According to r2SCAN+rVV10, a β-MoTe2(001)/HgCdO2(100) junction (remark: this method failed a lab check: work of separation) has an interface separation energy of 0.497 J/m².